## O4 Pb1 Zr1 (space group P2/c, No. 13), element: Zr
harmonic phonons in HSE06 (as a correction to r2SCAN's) results
HSE06 rms displacement of Zr along one axis at 0 K: 0.0332 Å
HSE06 rms displacement of Zr along one axis at 298 K: 0.064 Å